{"formula": "Ta3S2", "sg": "I4/mmm", "xc": "DFT-LDA", "remark": "without LO-TO splitting", "highest Γ-point phonon frequency [cm^-1]": 307}
{"formula": "Cu2SiO4", "sg": "I-42d", "case": "+1.6% biaxial strain in the (001) plane", "xc": "PET-OMat-S (machine-learned potential)", "mean atomic volume [A^3/atom]": 12}
{"formula": "NiSiO3", "sg": "R-3", "xc": "rigid-ion Morse (force field)", "remark": "without LO-TO splitting", "highest Γ-point phonon frequency [cm^-1]": 925}
{"formula": "Cd6SnO8", "sg": "Fm-3m", "xc": "r²SCAN", "lattice parameter a [angstrom]": 9.370, "density ρ [g cm⁻³]": 7.439, "mean nearest-neighbour distance [angstrom]": 2.222}
{"formula": "RuPd2NiGe2", "sg": "P-4m2", "case": "+0.5% uniaxial strain along [001]", "xc": "PET-OMat-S (machine-learned potential)", "mean atomic volume [A^3/atom]": 15}
{"formula": "In2Al3AsP4", "sg": "R3m", "xc": "r²SCAN", "electron effective mass [m0]": 0.36}
{"formula": "YLu3Ag2O4", "sg": "Amm2", "xc": "r²SCAN", "mean bond length at the Lu site for 4-fold coordination [angstrom]": 2.185}
{"formula": "Ba4SbTe2Br", "sg": "I4/mmm", "xc": "vdW-DF-cx", "mean atomic volume [A^3/atom]": 41}